{"formula": "KMn15S15Cl", "sg": "R3m", "xc": "HSE06", "ρ [g/cm3]": 3.91}
{"formula": "RbCuTe", "sg": "P63/mmc", "xc": "r2SCAN+rVV10", "ρ [g/cm3]": 5.07, "decomposition energy ΔE_d (compound minus competing phases) [meV per atom]": 11, "cohesive energy per atom [eV/atom]": 3.17}